DFT results

compound  symmetry  case  theory  remark  result  expt.
Y2Ni2SiTe  R3m  -  DFT-LDA  -  hole mass (harmonic mean over directions) 0.361 m_e; shear modulus (Hill average) 54.05 GPa; Young's modulus (Hill average) 138.4 GPa; elastic constant C11 177.0 GPa; elastic constant C12 66.42 GPa  -
CdO  P4₂/mnm, No. 136  Oᵢ⁰ defect, 32-atom cell, O-rich  DFT-LDA  doubtful: it includes the strain energy of another functional's geometry  formation energy 0.49 eV  -
MgZnGeSiO6  R3  -  MACE-MPA-0 (machine-learned potential)  -  formation energy -2.28 eV/atom  -
wurtzite CdTe  -  (101̄0) surface plane, 4.0 Å film  DFT-LDA  doubtful: it includes the strain energy of another functional's geometry  surface energy 0.28 J/m2  -
β-Si₃N₄  -  (0001) surface plane, 5.9 Å film  GGA-PBE  -  electron affinity 3.91 eV  Si3N4 (amorphous): electron affinity 2.1 eV
In₅As₃Sb₂  I4̄m2, No. 119  (1 0 0) surface plane, 6.7 Å film  GGA-PBEsol  -  electron affinity 4.53 eV  -
2H-SnS₂  -  sheet, 2 layers  HSE  -  ionization energy 7.32 eV  SnS2 (P-3m1): ionisation energy 6.44 eV (single crystal, 300 K, slight surface contamination, possible band bending, XPS)
C54 TiSi2  Fddd  W substituting for Ti, 1 in 12  MACE-MPA-0 (machine-learned potential)  -  substitution energy 0.48 eV  -